DFT results

We ran LMBJ on NaBaHgBi (F-43m, No. 216) (under biaxial strain of +1.5% in the (111) plane, other dimensions fixed) and found that its reciprocal of the direction-averaged inverse hole effective mass is 0.687 m_e.
We ran SCAN on Cd3HgSe4 (R3m, No. 160) (remark: doubtful: the gap is so narrow that the bands may be inverted) and found that its reciprocal of the direction-averaged inverse hole effective mass is 0.079 m_e.
We ran DFT (PBEsol) on AlNbO4 (P2/c, No. 13) (remark: doubtful) and found that its reciprocal of the direction-averaged inverse hole effective mass is 2.080 m_e.
When Ba2Lu2O5 (P4/mmm, No. 123) is calculated with DFT (PBEsol), the reciprocal of the direction-averaged inverse hole effective mass is 1.532 m_e, the polycrystalline shear modulus in the Voigt-Reuss-Hill approximation is 25.70 GPa, the E_VRH is 71.28 GPa, the second-order elastic constant C11 is 151.1 GPa and the second-order elastic constant C12 is 147.0 GPa.
When CaCdNb4O12 (C2/m, No. 12) is calculated with r2SCAN meta-GGA (remark: doubtful), the reciprocal of the direction-averaged inverse hole effective mass is 1.848 m_e.
We ran r²SCAN+rVV10 on ScAl3S4F4 (P3m1) (remark: doubtful) and found that its reciprocal of the direction-averaged inverse hole effective mass is 3.039 m_e.
When BaTiAs2O8 (P-3) is calculated with DFT (PBEsol) (remark: doubtful), the reciprocal of the direction-averaged inverse hole effective mass is 1.831 m_e.
We ran LAK on cubic SrTiO3 (Pm-3m, No. 221) (sheared by +1.5% between the [001] and [110] axes) and found that its reciprocal of the direction-averaged inverse hole effective mass is 1.186 m_e, its median of the optical transition energies is 6.436 eV, its E_strain is 1.036 meV atom⁻¹ and its τ is 1.826 GPa.
We ran DFT (PBEsol) on Pb3Hf2S7 (I4/mmm, No. 139) and found that its reciprocal of the direction-averaged inverse hole effective mass is 0.855 m_e.
We ran GLLB-SC on AsSe2 (C2, No. 5) and found that its reciprocal of the direction-averaged inverse hole effective mass is 0.580 m_e.
When Sr2SnO4 (P2_1/c, No. 14) is calculated with r2SCAN meta-GGA (remark: doubtful), the reciprocal of the direction-averaged inverse hole effective mass is 3.316 m_e.
When perovskite RbCaH3 (+2.4% equibiaxial strain in (001)) is calculated with AK13 (remark: doubtful), the reciprocal of the direction-averaged inverse hole effective mass is 2.535 m_e.
When H8NC3Cl (P21/c) (+2.4% uniaxial strain along [010], other dimensions held) is calculated with r²SCAN+D3(BJ)-ATM, the reciprocal of the direction-averaged inverse hole effective mass is 3.124 m_e, the E_strain is 0.410 meV atom⁻¹ and the applied uniaxial stress (σ > 0 for tension) is 0.527 GPa.
When HoLa2O4Cl (P4/mmm, No. 123) is calculated with HSE06 hybrid DFT, the reciprocal of the direction-averaged inverse hole effective mass is 1.563 m_e and the largest local magnetic moment (spin contribution) is 3.967 μ_B.
We ran r2SCAN meta-GGA on ZrSi4C5 (R3m, No. 160) and found that its reciprocal of the direction-averaged inverse hole effective mass is 0.372 m_e.
We ran HISS on C2N2O6S2 (C2/c) (at 4.5 GPa) (remark: doubtful) and found that its reciprocal of the direction-averaged inverse hole effective mass is 5.011 m_e.